Crystal  Case  Method  Remark  Dissociation energy at 0 K [eV]
CH$_{3}$CHCl⁻ + H dissociation channel of gas-phase C$_{2}$H$_{5}$Cl⁻ (a loose complex of fragments)  parent molecule: chloroethane  ωB97M-V//ωB97X-D3(BJ)  not checked against measurements  3.76
the gas-phase dissociation AgCl(PMe3)⁺ → AgCl + PMe3⁺  -  ωB97M-V//ωB97X-D3(BJ)  not checked against measurements  0.89
breakup of free AlH$_{3}$(AsH$_{3}$)⁻ (a cluster of weakly interacting fragments) into the AlH$_{3}$⁻ anion and neutral AsH$_{3}$  -  ωB97M-V//ωB97X-D3(BJ)  not checked against measurements  0.77
gas-phase fragmentation SiF$_{3}$(OCH$_{2}$CF$_{3}$)⁺ → SiF$_{2}$(OCH$_{2}$CF$_{3}$)⁺ + F with rearrangement of the fragment ion  -  ωB97M-V//ωB97X-D3(BJ)  not checked against measurements  2.13
gas-phase dissociation GeCl2(SMe2)⁺ → GeCl2⁺ + Me2S  -  ωB97M-V//ωB97X-D3(BJ)  not checked against measurements  2.51
gas-phase dissociation TaMe5⁻ → TaMe4⁻ + CH3  -  ωB97M-V//ωB97X-D3(BJ)  not checked against measurements  2.68
gas-phase reaction CF$_{3}$CH$_{2}$⁻ → CF$_{3}$ + CH$_{2}$⁻  parent molecule: 2,2,2-trifluoroethyl radical  ωB97M-V//ωB97X-D3(BJ)  not checked against measurements  5.48
gas-phase reaction Ga(SiH$_{3}$)⁻ → Ga + SiH$_{3}$⁻  -  ωB97M-V//ωB97X-D3(BJ)  not checked against measurements  1.40
gas-phase reaction SiF$_{2}$(SH)⁻ → SiF(SH)⁻ + F  -  ωB97M-V//ωB97X-D3(BJ)  not checked against measurements  6.41
the gas-phase dissociation CClBr2I⁺ (rearranged) → CClBrI⁺ + Br  -  ωB97M-V//ωB97X-D3(BJ)  not checked against measurements; the ion is at best metastable  0.38
gas-phase dissociation GaMe3(NMe3)⁺ → GaMe2(NMe3)⁺ + CH3  -  ωB97M-V//ωB97X-D3(BJ)  not checked against measurements  0.39
the gas-phase dissociation SnMe(CF3)⁺ → Sn(CF3)⁺ + CH3  -  ωB97M-V//ωB97X-D3(BJ)  not checked against measurements  1.56
dissociation of rearranged Sn(O)H⁺ into SnH⁺ and O in the gas phase  -  ωB97M-V//ωB97X-D3(BJ)  not checked against measurements  6.14
the gas-phase dissociation CdF⁺ → Cd + F⁺  -  ωB97M-V//ωB97X-D3(BJ)  not checked against measurements  11.12
gas-phase dissociation SnMe(NMe2)3⁺ → Sn(NMe2)3 + CH3⁺  -  ωB97M-V//ωB97X-D3(BJ)  not checked against measurements  5.45
the gas-phase dissociation FeF(CO)3⁺ → Fe(CO)3 + F⁺  -  ωB97M-V//ωB97X-D3(BJ)  not checked against measurements; far from the other functionals  14.73